[r2SCAN] monoclinic WAs2 (tungsten diarsenide) [C2/m, monoclinic]: density of states within about 0.2 eV of the Fermi energy = 0.378 states/eV per atom
[PBE+rVV10L] trigonal TiSnSe4 [P-3m1, trigonal], (0001) in-plane biaxial strain of +1.5%: density of states within about 0.2 eV of the Fermi energy = 0.223 states/eV per atom
[PBEsol] tetragonal BaTi2Sb2S [P4/mmm, tetragonal], under uniaxial strain of -0.8% in the [001] direction: density of states within about 0.2 eV of the Fermi energy = 0.908 states/eV per atom, spin polarization near EF = 23.24 %, largest atomic spin magnetic moment = 0.522 μ_B, energy difference ΔE with respect to the unstrained lattice = 0.309 meV/atom, σ_uniaxial (tensile > 0) = -0.639 GPa
[r2SCAN] ZrNb3Al2C2 [P3m1], at 3 GPa: density of states within about 0.2 eV of the Fermi energy = 0.364 states/eV per atom